First-principles data

r2SCAN+rVV10 run on amorphous HfO2 with 6.7 OH per nm², reaction Hf(NMe2)4 → HfC8H24N4(H)* (in which the surface's O-H bond parts, with what it took from the surface in brackets; Hf(NMe2)4 = tetrakis(dimethylamido)hafnium) at a full inhibitor layer of p-toluidine (bound by toluidine + OH* → C7H8N* + H2O; 4.2 per nm²), 1.19 nm² cell (remark: one patch of a glass that a learned potential made) finished: Bader charge of the reacting O atom at the transition state = -1.27 e, Bader charge of the reacting H atom at the transition state = 0.55 e, Bader charge of the reacting N atom at the transition state = -1.18 e